DFT results

Formula, Space group, Case, Theory, Remark, Result
Nb2 Ru1 Ta2, I4/mmm, "hafnium substitutional on tantalum, 1 of 10 replaced", GGA-PBEsol, -, electronic DOS in a window of about ±0.4 eV centered on the Fermi energy 0.658 states/eV per atom
RhIn5, Pmma, "neutral N interstitial, 24-atom cell", GGA-PBEsol, -, electronic DOS in a window of about ±0.4 eV centered on the Fermi energy 0.370 states/eV per atom
Al1 Ge2 In2 Rh1 Y3, Ama2, -, GGA-PBEsol, -, calculated Eg 0.00 eV
Mo1 S2 Se2 V1, Pm, "neutral antisite sulfur on the molybdenum sublattice (next to 4 S and 2 Se), 24-atom host supercell, chemical potentials taken from the elemental phases", r²SCAN, doubtful: it includes the strain energy of another functional's geometry, E_form 5.97 eV
Ir4 Sc1 Y3, P4/mmm, "(110) slab, 9.3 Å thin film", HSE, -, electronic DOS in a window of about ±0.2 eV centered on the Fermi energy 0.543 states/eV per atom
LaZnAl, Imm2, "neutral Zn-on-La antisite (site 1 of 2), 24-atom cell", r2SCAN+D3(BJ)-ATM, "doubtful: the average over energy may be far from the value at the Fermi level itself, and can even change the other way", electronic DOS in a window of about ±0.4 eV centered on the Fermi energy 0.453 states/eV per atom
Ba2PN3, P-1, -, GGA-PBEsol, without LO-TO splitting, highest optical phonon frequency at Γ 909 cm^-1
In1 Mg2 Y3, P4/mmm, "(110) slab, 8.0 Å thin film", r2SCAN+D3(BJ)-ATM, -, electronic DOS in a window of about ±0.2 eV centered on the Fermi energy 1.024 states/eV per atom
AgSeF5, Cc, "neutral Se-on-Ag antisite, 28-atom cell, from the pure elements", GGA-PBEsol, -, E_form 2.47 eV
Ba3ZrTi2O9, Amm2, "neutral Zr interstitial, 30-atom cell", r2SCAN+rVV10, "doubtful: the moment doesn't fit the electron count, so bands are partly filled on this k-mesh", total spin magnetic moment of the cell 1.875 μ_B; largest local magnetic moment (spin contribution) 0.410 μ_B
Ag2 Pd9 Pt1, P4/mmm, "neutral silver-site vacancy, 24-atom host supercell, chemical potentials taken from the elemental phases", vdW-DF3-opt1, doubtful: it includes the strain energy of another functional's geometry, E_form 1.72 eV
Al3 Co2 Nb1, P4/mmm, "(110) slab, 6.0 Å thin film", HSE, -, electronic DOS in a window of about ±0.2 eV centered on the Fermi energy 0.525 states/eV per atom
Ba2Zn2PAsO, Cm, -, GGA-PBEsol, -, average volume per atom 21.5 A^3/atom
Zr2C (dizirconium carbide), R-3m, "(11-20) slab, 8.3 Å thin film", r²SCAN, -, vacuum work function 3.01 eV
Al1 Ca4 Zn1, P4/mmm, "(110) slab, 5.2 Å thin film", LDA, -, vacuum work function 3.00 eV
Bi1 Pd3, Pmma, "(100) slab, 21.1 Å thin film", HSE, doubtful: it includes the strain energy of another functional's geometry, E_surf 0.91 J/m²
As4 Cu3 Mg1 Sr2, P-4m2, -, vdW-DF-cx, -, electronic DOS in a window of about ±0.4 eV centered on the Fermi energy 0.172 states/eV per atom
SbSeCl, R-3m, "sheet, 3 layers", r2SCAN+D3(BJ), -, electron effective mass m* 0.20 m_0
ordered K2.5Li0.5Sb, R-3m, "magnesium substitutional on lithium, 1 of 4 replaced", GGA-PBEsol, doubtful, ΔE_sub 0.90 eV
Ag1 Cd1 La1 P2, P3m1, "neutral cadmium-site vacancy, 45-atom host supercell, chemical potentials taken from the elemental phases", HSE, doubtful: it includes the strain energy of another functional's geometry, E_form 2.70 eV
In4Ga3AlSb8, Cm, "Sn substituting for Ga (site 2 of 3), 1 in 6", r²SCAN, -, a-axis length 29.57 angstrom; unit-cell edge length b 4.536 angstrom; unit-cell edge length c 7.839 angstrom; ⟨d⟩ from the doped site to its 4 NNs 2.877 angstrom; relative change in volume per atom 2.022 %
MgBeZnTe3, P3m1, "neutral Te vacancy (next to 3 Be and 1 Zn), 24-atom cell, from the pure elements", r²SCAN, -, E_form 3.56 eV
Au1 Ga1 Mg6, I4/mmm, "(100) slab, 12.3 Å thin film", r²SCAN, -, vacuum work function 3.85 eV
Ti2CoGe, Pmc21, -, MS-B86bl, doubtful: it includes the strain energy of another functional's geometry, ΔEf -0.53 eV/atom